{"compound": "ZrIr2Pd", "space_group": "P4/mmm", "system": "neutral Pd vacancy, 32-atom cell, from the pure elements", "method": "r2SCAN-L", "remark": "doubtful: it includes the strain energy of another functional's geometry", "defect formation energy [eV]": 2.21}
{"compound": "InNi6Sb", "space_group": "P-6m2", "system": "neutral interstitial hydrogen, 24 atoms per supercell, pure elements as reference", "method": "DFT-r2SCAN", "defect formation energy [eV]": -0.25}
{"compound": "PtSn4S2Se8", "space_group": "P3m1", "system": "neutral selenium-site vacancy (site 7 of 8), 45 atoms per supercell, pure elements as reference", "method": "DFT-r2SCAN", "remark": "doubtful: it includes the strain energy of another functional's geometry", "defect formation energy [eV]": 1.36}
{"compound": "Ga2TeSe", "space_group": "P-1", "system": "neutral Ga vacancy (site 2 of 4), 32-atom cell, from the pure elements", "method": "rVV10", "remark": "doubtful", "defect formation energy [eV]": 1.70}
{"compound": "Hf4N5", "space_group": "I4/m", "system": "neutral nitrogen-site vacancy (5-fold site), N-rich case, periodic cell with 36 atoms", "method": "DFT-r2SCAN", "remark": "doubtful", "defect formation energy [eV]": 3.98}
{"compound": "BaCu2Al3", "space_group": "Cmcm", "system": "neutral Cu vacancy, 24-atom cell, from the pure elements", "method": "DFT-HSE06", "remark": "doubtful: it includes the strain energy of another functional's geometry", "defect formation energy [eV]": 1.55}
{"compound": "VW2Ta5C8", "space_group": "Cm", "system": "neutral carbon-site vacancy (next to 2 Ta, 2 V and 2 W), 48 atoms per supercell, pure elements as reference", "method": "SevenNet-l3i5 (machine-learned potential)", "defect formation energy [eV]": -0.14}
{"compound": "AlGaS3", "system": "neutral sulfur-site vacancy (next to 3 Al and 1 Ga) in a sheet, 20 atoms per supercell, pure elements as reference", "method": "DFT-r2SCAN", "defect formation energy [eV]": 2.82}
{"compound": "Nb4TaCN4", "space_group": "I4mm", "system": "neutral nitrogen-site vacancy (site 4 of 4), 50 atoms per supercell, pure elements as reference", "method": "r2SCAN+SOC", "remark": "doubtful: it includes the strain energy of another functional's geometry", "defect formation energy [eV]": 0.91}
{"compound": "W3TaSe7Te", "space_group": "P3m1", "system": "neutral tungsten-site vacancy (site 3 of 3), 48 atoms per supercell, pure elements as reference", "method": "r2SCAN+rVV10", "defect formation energy [eV]": 4.96}
{"compound": "Al3CuZr3Ge2", "space_group": "P-62m", "system": "neutral antisite aluminum on the germanium sublattice, 27 atoms per supercell, pure elements as reference", "method": "DFT-HSE06", "remark": "doubtful: it includes the strain energy of another functional's geometry", "defect formation energy [eV]": 0.60}
{"compound": "PtTi3Si4", "space_group": "Pm", "system": "neutral silicon-site vacancy (site 3 of 4), 32 atoms per supercell, pure elements as reference", "method": "vdW-DF2", "remark": "doubtful: it includes the strain energy of another functional's geometry", "defect formation energy [eV]": -0.35}